Simulation summary

Pt2NiSi4 in R-3m was studied in HSE, where its DOS near E$_{F}$ (about ±0.4 eV) equals 0.270 states/eV per atom. Within HSE, Sr$_{4}$Zn in Pm$\bar{3}$m is found to have a DOS near E$_{F}$ (about ±0.4 eV) of 1.130 states/eV per atom. Within SevenNet-0+D3(BJ) (machine-learned potential), Sb substituting for Sn in Hf3Sn2S2Se8 in P-3m1 (1 in 6) is found to have a substitutional energy of 0.69 eV. Mn$_{3}$Al$_{8}$CdSi in Cm (large pair separation) was studied in PBEsol+DMFT, where its largest long-lived d-shell local moment in the paramagnetic state equals 1.281 Bohr magnetons and its largest equal-time local magnetic moment of any d shell equals 2.285 Bohr magnetons. Within HSE, Cs$_{3}$H$_{2}$Br in P$\bar{3}$m1 is found to have a calculated maximum bandgap in the neighbourhood of the Fermi energy of 3.650 eV and a calculated gap between the highest occupied and lowest unoccupied levels of 3.650 eV. The Pt$_{Ni}$ defect in ZrNiB$_{4}$ in Cmmm (1-in-4 replacement) was studied in MS-PBEl (remark: doubtful: it includes the strain energy of another functional's geometry), where its substitutional energy equals 0.85 eV. The Au$_{Hf}$ defect in rock-salt HfC in Fm$\bar{3}$m (1-in-16 replacement) was studied in optPBE-vdW, where its substitutional energy equals 7.05 eV. Within r²SCAN, the Mo$_{Ti}$ defect (4-fold site) in Ti$_{8}$C$_{4}$N in R$\bar{3}$m (1-in-16 replacement) is found to have a DOS near E$_{F}$ (about ±0.4 eV) of 0.462 states/eV per atom.